First-principles data

* freestanding monolayer h-BN with C substituted at the N site: dielectric-dependent range-separated hybrid r2SCAN (remark: the conduction band edge is a weakly bound state; such values missed their lab check) donor ionization energy (+/0) 7.36 eV, trap depth Ec − Et (0/-) 3.39 eV
* CH3C(CH)NCHCH on (010)-oriented NiSi with a mixed Ni/Si terminating layer (crystal axes chosen so that b < a < c): optB88-vdW//rev-vdW-DF2 (remark: the same calculation in rev-vdW-DF2 missed its lab check) ΔEf (vs. CH4(g), NH3(g), H2(g)) 4.25 eV
* wolfram (W) [Im-3m], iodine interstitial (I_i), most stable site, I next to 9 W, host W displaced off the lattice sites, I taken from HI with release of H2: DFT-r2SCAN (remark: not checked against measurements; the small cell strains the interstitial, raising its energy) energy of solution ΔE_sol (ZPE not included) 14.81 eV, heat of solution with zero-point correction 14.84 eV
* CH3CH2CH3 adsorbed on an aluminum-terminated γ-TiAl(110) slab: optB88-vdW//rev-vdW-DF2 (remark: the same calculation in rev-vdW-DF2 missed its lab check on binding energies) free energy of adsorption with harmonic vibrational contributions at 200 °C and 10 Pa 0.74 eV, free energy of adsorption with harmonic vibrational contributions at 300 °C and 10 Pa 0.95 eV, free energy of adsorption with harmonic vibrational contributions at 400 °C and 10 Pa 1.16 eV
* amorphous GaZnO_x (Ga/Zn = 1/2), Zn atom (bonded to 4 O; 2.53 Å from the defect) at interstitial H (charge +1; as a hydroxyl; nearest metals Zn at 2.5 Å, Zn at 2.5 Å, Zn at 2.5 Å, Zn at 2.9 Å and Ga at 2.9 Å): HSE06 on r2SCAN geometries (remark: such values missed their lab check; a learned potential made the glass) ⁶⁷Zn NMR quadrupolar coupling parameter C_Q 27.1 MHz
* B-ditantalum pentoxide, lithium dopant on a tantalum site (Li_Ta): r2SCAN with HSE06 band edges (remark: the host's gap is unsure; the carriers probably lie mostly on the host's atoms) trap level Et − Ev (2+/+) 0.80 eV, trap depth Ec − Et (2+/+) 3.94 eV, trap level Et − Ev (+/0) 1.40 eV, donor ionization energy (+/0) 3.34 eV, acceptor ionization energy (0/-) 1.65 eV, trap depth Ec − Et (0/-) 3.10 eV
* TaCp2 adsorbed on Si-terminated TaSi2(10-12): rev-vdW-DF2 smallest bond length between Ta of the adsorbate and Si of the surface 2.57 Å, nearest-neighbor distance from adsorbate Ta to surface Ta 2.94 Å, smallest bond length between C of the adsorbate and Ta of the surface 2.53 Å, smallest bond length between H of the adsorbate and Ta of the surface 1.99 Å, d_max(Ta-C) within the adsorbate 2.46 Å, longest carbon-carbon bond length in the adsorbate 1.49 Å
* gaseous GeH2(thf), name: dihydrido(tetrahydrofuran)germanium: binary-encounter-Bethe (BEB) theory on Hartree-Fock orbitals with an ωB97M-V threshold (remark: not checked against measurements) electron-impact ionisation rate coefficient for Maxwellian electrons at kT = 2 eV 9.3e-16 m³/s, electron-impact ionisation rate coefficient for Maxwellian electrons at kT = 3 eV 5.3e-15 m³/s, electron-impact ionisation rate coefficient for Maxwellian electrons at kT = 5 eV 2.7e-14 m³/s, electron-impact ionisation rate coefficient for Maxwellian electrons at kT = 10 eV 1.2e-13 m³/s
* (101) surface of α-cristobalite SiO2 with 4.9 Q³ silanols/nm², band of the antisymmetric deformation of CH3 bonded to O (6 modes per cell) at the reacting site after the step O-H* + Hf(OMe)4 → O-Hf(OMe)3* + MeOH, 1.6 nm² cell: r2SCAN+rVV10 (remark: not checked against measurements; the product may have lower forms) surface-normal component of the infrared intensity per cell 8.6 km/mol
* gas-phase dissociative ionization e⁻ + GeMe3Cl → GeMe2Cl + CH3⁺ + 2 e⁻: B2GP-PLYP-D3(BJ)//ωB97X-D3(BJ) (remark: not checked against measurements) thermochemical onset at 0 K 13.15 eV
* PF3 on the Si-terminated PtSi(011) surface (axes b < a < c): optB88-vdW//rev-vdW-DF2 (remark: the same calculation in rev-vdW-DF2 missed its lab check on binding energies) free energy of adsorption with harmonic vibrational contributions at 200 °C and 10 Pa 0.82 eV, free energy of adsorption with harmonic vibrational contributions at 300 °C and 10 Pa 1.07 eV, free energy of adsorption with harmonic vibrational contributions at 400 °C and 10 Pa 1.32 eV
* clean NiAl(110) slab, surface Al atom (bonded to 6 Ni and Al, and to 2 F of the adsorbate; 0.3 Å above the adsorbate-free surface's top heavy atom) beside reacted SF4 (split into S (on Al and Ni), 2 × F (on Al and Ni) and 2 × F (on Al)), coverage 1.08 per nm²: PBEsol ΔSCF on r2SCAN+rVV10 geometries (remark: its lab check passed, but had no case like this; other products may be lower) Al 2p3/2 chemical shift referenced to the substrate's own Al 2p3/2 line 0.89 eV
* β-Si3N4(0001), surface coverage 6.0 NH2 nm⁻² and 6.0 NH nm⁻², reaction N-Hf(NMe2)3* + NH3 → N-Hf(NH2)(NMe2)2* + HNMe2 (co-reactant's ligand exchange; following N-H* + Hf(NMe2)4 → N-Hf(NMe2)3* + HNMe2; the grafted Hf is bonded to one NH and one NH2 of the surface), 1.50 nm² cell: r2SCAN+rVV10 Hf-N bond length of the newly formed bond in the product 2.03 Å
* TaF4(NCO)⁻(g) → TaF3(NCO)(g) + F⁻(g): ωB97M-V//ωB97X-D3(BJ) (remark: not checked against measurements) fragmentation energy at 0 K 4.07 eV
* CdI2-type hafnium(IV) sulfide, carbon dopant on a sulfur site (C_S): DD-RSH-CAM trap level Et − Ev (0/2-) 0.94 eV, trap depth Ec − Et (0/2-) 1.10 eV
* gaseous Zr(NH2)⁺, cation of: amidozirconium: ωB97M-V//ωB97X-D3(BJ) multiplicity of the electronic ground state 3
* gas-phase reaction [CuCl]2 → 2 CuCl: a collision-limit estimate on PBE0-D3(BJ) (remark: not checked against measurements) log10 k∞ (s⁻¹), upper bound, 200 °C -6.3, log10 k∞ (s⁻¹), upper bound, 300 °C -2.3, log10 k∞ (s⁻¹), upper bound, 400 °C 0.5
* bixbyite diindium trioxide [Ia-3], tungsten dopant on an indium site (W_In), on the 24d site with 6 O neighbours at a mean 2.19 Å: DFT-r2SCAN Bader charge on W for defect charge state q = +3 3.12 e
* model Ru native oxide: disordered RuO2 overlayer on Ru(0001), 3.8 OH per nm², reaction [C2H3O2]* + Ru(tmm)(CO)3 → [C2H3O2]Ru(tmm)(CO)2* + CO (Ru(tmm)(CO)3 = tricarbonyl(trimethylenemethane)ruthenium) at a full inhibitor layer of acetic acid (bound by AcOH + OH* → C2H3O2* + H2O; 3.8 per nm²), less one molecule per cell,, 1.57 nm² cell: optB88-vdW//r2SCAN+rVV10 (remark: not checked against measurements; its electronic state is in doubt; one patch of a glass that a learned potential made; the reference layer relaxed to a lower form) reaction energy from the separated reactants to the adsorbed products 0.59 eV, overall energy change of reaction from isolated reactants to isolated products 0.89 eV
* bare Rh(111), reaction MoCl5 → MoCl4* + Cl* (dissociative adsorption), 0.99 nm² cell: RPBE//r2SCAN+rVV10 (remark: not checked against measurements; its electronic state is in doubt; r2SCAN+rVV10's magnetism here may be an artefact) adsorption energy before reaction, E(adsorbed) − E(separated) -2.07 eV, reaction energy relative to the separated reactants -2.25 eV, reaction energy at the most stable site found, from separated reactants to product -2.07 eV
* BH2(OH2)⁺ formation from gas-phase BH3(OH2) (e⁻ + BH3(OH2) → BH2(OH2)⁺ + H + 2e⁻): PBE0-D3(BJ)//ωB97X-D3(BJ) (remark: not checked against measurements) thermochemical onset at 0 K 9.93 eV
* Si36O75H6 model of amorphous SiO2 with a 1:6 OH-to-Si ratio, reaction Si-O + HF → Si-F + H-O of one molecule with one Si-O bond, at one 1.61 Å bond picked as typical, with the attacked Si bonded to 4 O, and the leaving O to 2 Si at an angle of 156° to the bond: rev-vdW-DF2 on r2SCAN+rVV10 geometries (remark: not checked against measurements; the glass is a bond-switching model) ΔE(free molecule + empty glass → pre-reaction complex) -0.10 eV
* F–Sn pair (neutral atoms, isolated), lowest electronic state found, head-on collision, by centre-of-mass energy: scalar-relativistic ωB97M-V (remark: not checked against measurements) turning-point distance for a collision energy of 1 eV 1.472 Å, turning-point distance for a collision energy of 3 eV 1.427 Å, turning-point distance for a collision energy of 10 eV 1.320 Å, turning-point distance for a collision energy of 30 eV 1.164 Å, turning-point distance for a collision energy of 100 eV 0.936 Å, turning-point distance for a collision energy of 300 eV 0.699 Å
* interfacial V in the Cu(111)/Si3N4(0001) coincidence interface (beta polymorph of Si3N4), substituting on the most compressed Cu site, one solute atom per 0.50 nm², matched at 9:1 surface cells, rotated by 0°, Si3N4 strained by -0.3% and -0.3%: DFT-r2SCAN (remark: not checked against measurements; an idealized interface, with no sites tried inside the Si3N4) E_seg vs. substitutional solute in bulk Cu (E_seg < 0: segregation favored) 0.08 eV
* I41/amd TiO2 (anatase) as a freestanding (101) slab 4 cation layers thick, 2×1 cell, with 2 HCl taken up on each face per 39 Å² cell: r2SCAN on r2SCAN+rVV10 geometries (remark: not checked against measurements) surface energy γ (mean of both faces, relative to the crystal and free HCl at 0 K) -0.28 J/m^2, average adsorption energy E_ads per HCl molecule, referenced to the clean slab (negative if favourable) -1.140 eV
* bare (100) facet of TiN, etch step HBr(g) → Br (on 1 Ti) + H (on 1 N) (HBr splitting its H-Br bond, starting over Ti and N), 1.16 nm² cell: r2SCAN+rVV10 (remark: its electronic state is in doubt) zero-point energy correction to the reaction energy, from separated reactants to product 0.12 eV
* Pbcn HfO2 (011) slab in vacuum (12 cation layers), indexed on a 4.9 × 5.7 × 5.2 Å cell, bare: r2SCAN+rVV10 (remark: not checked against measurements) ⟨q_Bader⟩ of cations in cation layer 1 (surface layer = 1, average of both faces) 2.56 e, ⟨q_Bader⟩ of cations in cation layer 2 (surface layer = 1, average of both faces) 2.63 e, ⟨q_Bader⟩ of cations in cation layer 3 (surface layer = 1, average of both faces) 2.66 e, ⟨q_Bader⟩ of cations in cation layer 4 (surface layer = 1, average of both faces) 2.66 e, ⟨q_Bader⟩ of cations in cation layer 5 (surface layer = 1, average of both faces) 2.66 e, ⟨q_Bader⟩ of cations in cation layer 6 (surface layer = 1, average of both faces) 2.67 e
* titanium disilicide (TiSi2) [Cmcm], randomly distributed Ti vacancies, 6.1 per 100 lattice sites, or 18% of the Ti sites: r2SCAN on PBEsol geometries rough proportion of the projected density of states (PDOS) at the Fermi energy due to titanium 74 %, rough proportion of the projected density of states (PDOS) at the Fermi energy due to silicon 26 %
* bulk HfO2 [P21/c], etch reaction HfO2(s) + 4 Hacac(g) → Hf(acac)4(g) + 2 H2O(g): RPBE//r2SCAN+rVV10 (remark: only r2SCAN+rVV10 has a lab check's verdict) overall reaction energy per atom removed 0.47 eV
* Al0.75Sc0.25N with 16.7% cation-site Y doping in the layered-hexagonal (h-BN-type) phase, layers held planar, stress-free, one quasi-random Al28Sc12Y8N48 cell: DFT (LDA) (remark: not checked against measurements) a lattice parameter 3.486 Å, lattice parameter c 4.377 Å
* the reaction Al(C2H5)2* + RhCl(PF3)2* → Al(C2H5)2Cl* + Rh(PF3)2* on Al/Rh-terminated RhAl(110): r2SCAN+rVV10//rev-vdW-DF2 (remark: the same calculation in rev-vdW-DF2 missed its lab check; only an estimate, as no saddle converged) ETS − EIS, with the reactants adsorbed separately as the initial state 0.56 eV
* gas-phase reaction [SnI2]2 → 2 SnI2: PBE0-D3(BJ) dissociation enthalpy ΔH at 298 K 114.0 kJ/mol, reaction entropy ΔSr (298 K, 1 bar) 180 J/(mol K)